Calculated properties

Calculations on Zn on Li's site in ferroelectric LiNbO3 (R3c) with r2SCAN with HSE06 band edges (remark: a further charge may be stable; this method missed its lab check) yield a most positive thermodynamically stable charge state of 1 e and a lowest stable charge state of 0.00 e.

With r2SCAN with HSE06 band edges, we obtain for P on O's site in tetragonal BaTiO3 (P4mm) (on the 1b site with 2 Ti neighbours at a mean 2.05 Å) (remark: the perfect host is probably unstable at 0 K; a further charge may be stable; this method missed its lab check) a most positive thermodynamically stable charge state of 5 e and a lowest stable charge state of -1 e.

Calculations on Zr on C's site in C (Fd-3m) with HSE06 yield a most positive thermodynamically stable charge state of 1 e and a lowest stable charge state of -1 e.

Calculations on a substitutional Co impurity at the Zn site in TeZn with r2SCAN+rVV10 with HSE06 band edges (remark: this method missed its lab check) yield a most positive thermodynamically stable charge state of 0.00 e and a lowest stable charge state of -1 e.